DFT results

When an F atom (in F2S; bonded to S; one of 2 alike) of reacted SF4 (split into F2S (on Co) and 2 × F (on Co)) on clean (0001) surface of cobalt (adsorbate coverage of 1.19 per nm²) is calculated with PBEsol ΔSCF on r2SCAN+rVV10 geometries (remark: not checked against measurements; other products may be lower), the ΔEB(F 1s) + Φ(adsorbate-free surface), relative to the average over 4 F bonded to S in gaseous SF4 is -4.35 eV. When Mg-substituted wurtzite BeO (8.33% cation-site substitution) (fully relaxed, one Be44Mg4O48 SQS, uniform switching through the layered hexagonal (P6_3/mmc) structure) is calculated with DFT-PBEsol, the Psp (half the switching charge along c) is 117.0 μC/cm2. When bulk AlAs (F-43m) in which 3.12% of the arsenic sites are occupied by carbon (impurity density 6.8×10²⁰ cm⁻³) (neutral dopants arranged periodically, fixed undoped r2SCAN cell, without spin-orbit interaction) is calculated with TASK on r2SCAN geometries (remark: not checked against measurements), the doping-induced shift of the lowest level of the split conduction band edge is -0.005 eV, the spectral weight carried by the lowest level arising from the conduction-band-edge splitting is 66 %, the ΔEC on doping, 2nd-lowest sublevel of the split edge is 0.126 eV and the spectral weight of the second-lowest level of the split conduction band edge is 32 %. When the Sn_Hf–Cu_i center in monoclinic hafnium dioxide (space group P2_1/c, No. 14) (charge +2, spin 1/2, about C1 symmetry, nucleus: Sn with 7 O at 2.03 to 2.37 Å and 1 Cu at 2.53 Å, part of the defect, 2.53 Å from the atom with the most spin) is calculated with DFT-HSE06, the spin density integrated over the atom's Voronoi cell is -0.003 electrons, the s contribution to the site's PAW-sphere spin magnetisation is -0.001 electrons, the site-projected net spin of p character (PAW sphere) is -0.002 electrons and the d contribution to the site's PAW-sphere spin magnetisation is -0.001 electrons. When the reaction [Pt(NO3)(H2O)3]⁺(aq) ⇌ [Pt(NO3)(OH)(H2O)2](aq) + H⁺(aq) (ligand, in any protonation state: nitrate) is calculated with LC-ωPBE-D3(BJ)/SMD//B3LYP-D4 with no outer waters and a literature proton hydration energy (remark: the same calculation in ωB97M-V/SMD missed its lab check; the method's mean absolute error on like measurements is 4.1 log units), the acidity constant pK_a at 25 °C is 1.3. We ran r2SCAN+rVV10 with HSE06 band edges on a Ni_Al center in ordered AlSb0.5As0.5 (space group P-4m2, No. 115) (ordered alloy, under the most favorable growth conditions for the defect, Δμ_Ni = -0.86 eV and Δμ_Al = -0.48 eV relative to the elemental phases) (remark: the defect may not keep this charge in a larger cell; not checked against measurements) and found that its ΔEf(q = +2) with the Fermi energy at the VBM is 2.70 eV. When the band of the O-H stretch of weakly hydrogen-bonded OH bonded to Si (the higher in wavenumber of 2 such; 2 modes per cell) at the reacting site before the step O-SiMe3* + SiCl4 → O-SiCl3* + SiMe3Cl (earlier: SiMe3(NMe2) binds at O-H and loses NMe2 as HNMe2) on (101) surface of α-cristobalite SiO2 with 4.9 Q³ silanols/nm² (slab model with a cell area of 1.6 nm²) is calculated with r2SCAN+rVV10 (remark: such values missed their lab check in r2SCAN+rVV10), the ω_harm (lowest mode of the band) is 3742 cm⁻¹ and the harmonic wavenumber of the highest mode in the band is 3760 cm⁻¹. We ran rev-vdW-DF2 on solid Ru(C20H28) (C20H28 has SMILES CC(C)(C)C([c-]1cccc1)C([c-]1cccc1)C(C)(C)C) (molecular solid, SG Pbca, 8 f.u./cell) and found that its mean bond length ⟨d(Ru–C)⟩ is 2.170 Å, its closest intermolecular H···H contact is 2.15 Å, its minimum intermolecular C–H distance is 2.78 Å, its closest intermolecular C···C contact is 3.62 Å and its minimum intermolecular Ru–C distance is 3.96 Å.